r²SCAN on r²SCAN+rVV10 geometries gives a surface Ir atom (bonded to 9 Ir, and to Al of the adsorbate; 1.3 Å below the adsorbate-free surface's top heavy atom) beside reacted AlEt3 (split into C4H10Al (on Ir and O) and C2H5 (on O)) on Ir(111), with a quarter layer of O in fcc hollows (2×2) (coverage 0.98 per nm²) (remark: other products may be lower) a Bader charge of Ir (ground state) of -0.51 e and a Bader charge of Ir (with the core hole, counting its charge) of -0.62 e.